Computed values

PBEsol (partly with r²SCAN force constants) + T-matrix predicts that interstitial Al in zinc-blende GaAs (space group F-43m) (charge +3) (remark: not checked against measurements; the defect's scattering is probably a little low; a charged defect's resonance can depend on the cell's size) has a lowest resonant phonon-scattering frequency (sharp or broad, from the scattering phase shifts) of 4.1 THz.